Calculated properties

When the B-Mg pair (BSi–MgSi) in 4H-SiC (4H polytype, charge 0, C1 symmetry, local vibrational mode: the 3rd highest of 3, mostly of atoms other than the defect's B, in a phonon gap) is calculated with DFT (r2SCAN) (remark: its lab check passed, but had no case like this; the ground state's spin is unsure), the harmonic frequency ω is 670 cm-1, the harmonic LVM frequency for ¹⁰B instead of ¹¹B at the defect B site is 673 cm-1 and the harmonic vibrational frequency with carbon-13 substituted for carbon-12 at a neighbouring site 1.67 Å from the defect's boron atom is 661 cm-1.
We ran DFT (r2SCAN) on an O atom (bonded to 2 Ga and 1 Zn; 2.83 Å from the defect) at interstitial H (charge -1; as a hydroxyl; nearest metals Ga at 2.4 Å, Zn at 2.7 Å, Ga at 2.8 Å, Ga at 3.0 Å and Ga at 3.0 Å) in non-crystalline Ga-Zn oxide of metal composition Ga:Zn = 2:1 (remark: not checked against measurements; a learned potential made the glass; metals trap two of the electrons; without the cell's charged background, about 0.2 eV higher per unit of positive charge; with the core hole its sign may differ) and found that its O 1s binding energy shift in the initial-state approximation, relative to the O mean in the pristine film is 0.01 eV and its initial-state O 1s core-level binding energy shift relative to the same atom in the defect-free structure is -0.25 eV.
We ran r2SCAN+rVV10 on rescaled rev-vdW-DF2 geometries on Zn on one N site 4.3 Å below the TiN(100) surface (remark: the same calculation in rev-vdW-DF2 missed its lab check on pure metals) and found that its substitution energy E_sub, Zn on N site, μ_Zn = μ(bulk Zn), μ_N = μ(NH3, gas) − 3/2 μ(H2) is 6.72 eV.
We ran optB88-vdW//rev-vdW-DF2 on the reaction Mo2N(s) + MoO2Cl2(g) → MoCl2(s) + MoO2(s) + MoN(s) (remark: this method missed its lab check, putting depositions too far uphill) and found that its electronic reaction energy ΔE_r is -2.72 eV, its reaction Gibbs energy at 200 °C with all gaseous species at partial pressures of 1 bar is -1.46 eV, its reaction Gibbs energy at 300 °C with all gaseous species at partial pressures of 1 bar is -1.22 eV and its reaction Gibbs energy at 400 °C with all gaseous species at partial pressures of 1 bar is -0.97 eV.
We ran DFT-PBEsol on the Cl-doped (11-23)[1-100] symmetric tilt GB in hcp Ru (Γ = 1/0.83 atoms/nm²) (remark: the same calculation in r2SCAN missed its lab check) and found that its lowest segregation energy, referenced to a substitutional site in bulk Ru (negative values favour segregation) is -2.11 eV.
We ran binary-encounter-Bethe (BEB) theory on G0W0 levels//ωB97X-D3(BJ) on gaseous IrO2 (name: iridium dioxide) (remark: not checked against measurements) and found that its ⟨σ_ion v⟩ for Maxwellian electrons at kT_e = 2 eV is 1.3e-16 m³/s, its ⟨σ_ion v⟩ for Maxwellian electrons at kT_e = 3 eV is 1.3e-15 m³/s, its ⟨σ_ion v⟩ for Maxwellian electrons at kT_e = 5 eV is 9.6e-15 m³/s and its ⟨σ_ion v⟩ for Maxwellian electrons at kT_e = 10 eV is 5.4e-14 m³/s.
We ran r2SCAN+rVV10 on a free-standing (-111) film of 5 cation layers cut from monoclinic (P21/c) ZrO2 (with 4 × (O replaced by 2 F) on each face per 44 Å² cell) (remark: not checked against measurements) and found that its cation interlayer relaxation Δd_2,3 vs. bulk (counted from the surface inward, top and bottom averaged) is 0.3 %.
When single hydrogen atom at an oxygen vacancy site in amorphous In-W-Zn oxide, cation ratio In:W:Zn = 3:1:2 (averaged over sites) is calculated with HSE06 (relaxed in HSE06) + transition-state theory with r2SCAN prefactors (remark: a learned potential made the glass; not checked against measurements), the log10 of the hop rate (s⁻¹) for the lowest-barrier H jump between metal atoms, charge state +1, 100 °C is -4.9, the log10 of the hop rate (s⁻¹) for the lowest-barrier H jump between metal atoms, charge state +1, 250 °C is 0.1 and the log10 of the hop rate (s⁻¹) for the lowest-barrier H jump between metal atoms, charge state +1, 400 °C is 2.9.
When rock salt GaN with Ca on 25% of the cation sites and Sn on 25% of the cation sites (stress-free, one quasi-random Ga24Ca12Sn12N48 cell) is calculated with DFT (r2SCAN) (remark: not checked against measurements), the unit-cell edge length a is 4.558 Å.
We ran DFT (LDA) on HfO2 (polar orthorhombic, No. 29) doped with La and P on 3.12% and 3.12% of the cation sites respectively (mechanically free, single Hf30LaPO64 SQS, monodomain, long axis as 1, polarization as 3, sign of P taken from the fluorite reference) (remark: not checked against measurements) and found that its elastic stiffness coefficient c11 (Voigt notation) is 371 GPa, its elastic stiffness coefficient c22 (Voigt notation) is 372 GPa, its elastic stiffness coefficient c33 (Voigt notation) is 369 GPa, its elastic stiffness coefficient c23 (Voigt notation) is 142 GPa, its elastic stiffness coefficient c13 (Voigt notation) is 129 GPa and its elastic stiffness coefficient c12 (Voigt notation) is 150 GPa.
We ran rev-vdW-DF2//r2SCAN+rVV10 on the reaction SiH3(NiPr2) → SiH3* + NiPr2* (dissociative adsorption) on bare (10-10)-oriented wurtzite ZnO substrate (1.34 nm² simulation cell) (remark: not checked against measurements; charge probably enters the slab's conduction band, so it's sensitive to the k-mesh and method) and found that its reaction energy relative to the separated reactants, product at the best site found is -1.12 eV.
We ran r2SCAN+rVV10 on the reaction Ge-Se + HBr → Ge-Br + H-Se of one molecule with one Ge-Se bond in GeSe2 (amorphous) (molecular precursor state at one 93° Ge–Se–Ge bridge selected for a low transition state, bond to be broken 2.5 Å, 3 Se on the attacked Ge, 2 Ge on the leaving Se) (remark: a learned potential made the glass) and found that its net atomic charge on the attacked Ge (Bader) is 0.70 e, its Bader effective charge of the departing Se atom is -0.56 e, its partial charge (Bader) on the molecule's Br is -0.22 e and its Bader charge on the transferred H atom is 0.16 e.
When O segregant at the Σ11 (113)[1-10] STGB in fcc Ag (Γ = 1/0.70 atoms/nm²) is calculated with RPBE (remark: the same calculation in r2SCAN missed its lab check), the impurity segregation energy at the preferred site with respect to an interstitial position in bulk Ag (negative = exothermic) is -0.40 eV.
We ran DFT (r2SCAN) on an O atom (bonded to 3 Ga; 2.89 Å from the defect) at an O vacancy holding one H (charge -1; as H on metal; the missing O was bonded to 3 Ga; nearest metals Ga at 1.9 Å, Ga at 2.1 Å, Ga at 2.4 Å, Ga at 2.7 Å and Ga at 3.4 Å) in non-crystalline In-Ga oxide of metal composition In:Ga = 1:2 (remark: not checked against measurements; a learned potential made the glass; it may ionize in a larger cell; metals trap two of the electrons, and in HSE06 such forms are almost never as stable as charge +1; without the cell's charged background, about 0.2 eV higher per unit of positive charge; with the core hole its sign may differ) and found that its O 1s binding energy shift in the initial-state approximation, relative to the O mean in the pristine film is 0.27 eV and its initial-state O 1s core-level binding energy shift relative to the same atom in the defect-free structure is 0.17 eV.
We ran r2SCAN on HSE06 geometries on Tc at the Si position (TcSi) in beta-Si3N4 (defect charge -2, electron spin 1/2, point symmetry ~C1) and found that its summed spin population Σρ(N) is 0.21 electrons, its summed spin population Σρ(Si) is 0.07 electrons and its summed spin population Σρ(Tc) is 0.72 electrons.
We ran DFT (r2SCAN) on an O atom (bonded to 2 In and 1 Ga; 3.53 Å from the defect) at an O vacancy holding two H (charge +2; as one H on metal and a hydroxyl; the missing O was bonded to 1 In and 2 Ga; nearest metals Ga at 1.8 Å, Ga at 2.0 Å, In at 2.6 Å, In at 3.3 Å and In at 3.3 Å) in non-crystalline In-Ga oxide of metal composition In:Ga = 2:1 (remark: such values missed their lab check; a learned potential made the glass; includes a lasting rearrangement of the glass) and found that its ¹⁷O QCC (C_Q) is 2.92 MHz and its quadrupole asymmetry parameter η is 0.79.
We ran HSE06 on r2SCAN geometries on a Zn atom (with a share of the trapped electrons; neighbours O at 2.03, 2.06 and 2.06 Å; nearest metal Zn at 2.45 Å; 2.31 Å from the defect) at interstitial H (charge -1; as a hydroxyl; nearest metals Zn at 2.3 Å, Zn at 2.5 Å, Zn at 2.5 Å, Zn at 2.6 Å and Zn at 2.9 Å) in In-Ga-Zn oxide (amorphous, 1:1:4 metal atomic ratio) (remark: such values missed their lab check; a learned potential made the glass; metals trap two of the electrons, and in HSE06 such forms are almost never as stable as charge +1; includes a lasting rearrangement of the glass) and found that its ⁶⁷Zn quadrupolar coupling constant C_Q is -14.6 MHz and its quadrupole asymmetry parameter η is 0.24.
When an Ti atom dissolved interstitially in amorphous Si3N4 (q = +1, mean over supercells) is calculated with DFT (r2SCAN) (remark: a learned potential made the glass), the Bader atomic charge of Ti at the TS of the hop is 1.52 e, the N↑ − N↓ at the saddle point of migration is 1 μ_B, the distance from Ti to its nearest atom at the transition state of migration is 1.98 Å and the saddle-point strain energy of the amorphous network during migration is 5.17 eV.
We ran r2SCAN+rVV10//rev-vdW-DF2 on the reaction WCl6* → WCl5* + Cl* on Si-terminated tetragonal WSi2(112) precovered with 4.8 I per nm² (1.24 nm² cell) (remark: the same calculation in rev-vdW-DF2 missed its lab check on clean surfaces' barriers; the layer rearranges into a higher form than its reference, and a lower one may exist; the saddle has no imaginary mode on a rigid slab) and found that its activation energy from the adsorbed reactant is 0.23 eV.
When a surface O atom (bonded to 3 Al; 2.4 Å below the adsorbate-free surface's top heavy atom) beside reacted HfCl4 (split into Cl3Hf (on F) and Cl (on Al)) on fluorinated α-Al2O3(1-102), with 8.2 terminal F and 8.2 bridging F per nm² (coverage 0.82 per nm²) is calculated with r2SCAN ΔSCF on r2SCAN+rVV10 geometries (remark: its lab check passed, but had no case like this; the surface is metastable, as it has a lower form; other products may be lower), the BE(O 1s) relative to E_vac of the surface prior to adsorption (single-line experimental calibration) is 539.95 eV, the O 1s CLS relative to the substrate component is -1.20 eV, the initial-state contribution to the substrate-referenced oxygen 1s binding-energy shift is -1.55 eV and the ΔBE_final(O 1s) vs. substrate peak is 0.35 eV.
We ran r2SCAN+rVV10 on the band of the Si-O stretch of OH bonded to Si (mixed with the motion of the slab's own bonds; the lower in wavenumber of 2 such; one mode per cell) at the reacting site after the step O-SiMe3* + HfCl4 → O-HfCl3* + SiMe3Cl (earlier: SiMe3(NMe2) binds at O-H and loses NMe2 as HNMe2) on α-cristobalite SiO2(101) with 4.9 single silanols per nm² (1.6 nm² cell) (remark: such values missed their lab check in r2SCAN+rVV10; the product may have lower forms) and found that its harmonic frequency ω is 931 cm-1 and its harmonic vibrational frequency upon H-to-D isotopic substitution is 908 cm-1.
We ran LAK on r2SCAN geometries on a Zn atom (bonded to 4 O; 3.81 Å from the defect) at an O vacancy holding two H (charge 0; as two H on metals; the missing O was bonded to 4 In; nearest metals In at 2.2 Å, In at 2.3 Å, In at 2.4 Å, In at 2.8 Å and Zn at 3.0 Å) in In-Ga-Zn oxide (amorphous, 2:1:3 metal atomic ratio) (remark: such values missed their lab check; a learned potential made the glass) and found that its ⁶⁷Zn quadrupolar coupling constant C_Q is 27.7 MHz.
When the surface reaction CH3OH* → CH3O* + H* on the (111) face of iridium at an initial methylcyclopentadienyl (MeCp) coverage of 1.9 nm⁻² (periodic surface cell of 1.61 square nanometres) is calculated with rev-vdW-DF2 (remark: this method missed its lab check on clean surfaces' barriers; it binds differently on the clean surface; the clean surface's cell may differ in width), the E_TS(covered) − E_TS(clean), both relative to the gas phase is 0.08 eV.
We ran r2SCAN+rVV10//rev-vdW-DF2 on CH3OH* + Br* → CH3O* + HBr* on W(110) (remark: the same calculation in rev-vdW-DF2 missed its lab check) and found that its transition-state energy relative to the separately adsorbed reactants is 1.44 eV.